Computed values

La,Y-codoped polar orthorhombic (Pca2_1) HfO<sub>2</sub> with La on 3.12% and Y on 3.12% of the cation sites and compensating vacancies on 1.56% of the O sites, relaxed lattice parameters and positions (zero stress), one Hf<sub>30</sub>LaYO<sub>63</sub> SQS, no configurational averaging / PBEsol (remark: not checked against measurements) / cell parameter a 5.247 Å / b lattice parameter 5.034 Å / c lattice parameter 5.075 Å
normal Si–Si bond in the vicinity of the Si(001)-SiO<sub>2</sub> interface (model no. 3), 1.6 Å into the Si from interface 1, total charge 0, reaction: Si-Si + NH3 → Si-NH2 + H-Si / HISS (remark: one path at one site in one model; not checked against measurements) / energy of the initial state with respect to the neutral site plus free NH<sub>3</sub> 0.13 eV / E<sub>TS</sub> relative to neutral site + NH<sub>3</sub>(g) 3.12 eV / E<sub>FS</sub> relative to neutral site + NH<sub>3</sub>(g) 1.23 eV
SiH<sub>4</sub> adsorbed on the CH<sub>3</sub>O-precovered Si-terminated NbSi<sub>2</sub>(10-12) surface (7.8 CH<sub>3</sub>O/nm²), A = 1.53 nm² / rev-vdW-DF2 (remark: this method missed its lab check on clean surfaces; the surface itself rearranges; an adsorbed state may be short-lived; it may split as it lands; it binds differently on the clean surface) / shift in adsorption energy vs. the clean surface (positive if weaker) 0.67 eV
monoclinic Ga<sub>2</sub>O<sub>3</sub>, Ir incorporated on the Ga sublattice, octahedral Ga site, neutral charge state, defect concentration 1 × 10²⁰ cm⁻³ / HSE06 (partly with r2SCAN force constants) + T-matrix and Boltzmann transport (remark: the same calculation in r2SCAN missed its lab check) / average defect scattering rate of 1.5 THz phonons from mass contrast alone 2.0 ns⁻¹ / average defect scattering rate of 2 THz phonons from mass contrast alone 12 ns⁻¹ / average defect scattering rate of 3 THz phonons from mass contrast alone 96 ns⁻¹ / average defect scattering rate of 4 THz phonons from mass contrast alone 55 ns⁻¹ / average defect scattering rate of 6 THz phonons from mass contrast alone 28 ns⁻¹
cyclo[C(CH<sub>3</sub>)(NCH<sub>3</sub>)N(CH<sub>3</sub>)Si] on NiSi(010) with mixed Ni–Si termination (cell axes ordered b < a < c) / RPBE//rev-vdW-DF2 (remark: the same calculation in rev-vdW-DF2 missed its lab check; a bond is so stretched that an adsorbate may be little more than its pieces; some starts fell apart, so it may be short-lived) / ΔE<sub>f</sub> [CH<sub>4</sub>(g)/NH<sub>3</sub>(g)/SiH<sub>4</sub>(g)/H<sub>2</sub>(g) reference] 5.24 eV
Ti(CH<sub>3</sub>)Cl<sub>2</sub>(a) → TiCl<sub>2</sub>(a) + CH<sub>3</sub>(a), TiN(100), N/Ti termination / harmonic transition-state theory on RPBE//rev-vdW-DF2 / log10 k<sub>fwd</sub> (s⁻¹) at 200 °C -0.9 / log10 k<sub>fwd</sub> (s⁻¹) at 300 °C 1.4 / log10 k<sub>fwd</sub> (s⁻¹) at 400 °C 3.1 / common logarithm of the rate constant of the back reaction in s⁻¹ per site, at 300 °C and unit coverages 5.3
Pt2Al3 (P-3m1), N at a vacancy of Pt near Pt on Al's site, replacing one 1a Al atom / r2SCAN + defect scattering theory (remark: not checked against measurements) / isotropic average of the dilute-limit defect resistivity per at.% 58.8 μΩ cm per at.% / a-axis residual resistivity per atomic percent in the dilute limit 41.4 μΩ cm per at.% / out-of-plane (c-axis) residual resistivity per at.%, dilute limit 93.6 μΩ cm per at.%
(Ca, Hf) co-doped layered hexagonal GaN with 16.7% Ca and 16.7% Hf on the cation sites, layers held flat, on a wurtzite-phase (0001) template at +2% epitaxial strain, single quasirandom Ga<sub>32</sub>Ca<sub>8</sub>Hf<sub>8</sub>N<sub>48</sub> supercell / HSE06 on r2SCAN+rVV10 geometries (remark: not checked against measurements) / highest occupied level with respect to that of the wurtzite film, using the anions for alignment 0.21 eV / E<sub>CBM</sub> − E<sub>CBM</sub>(wurtzite film), aligned at the anions 0.31 eV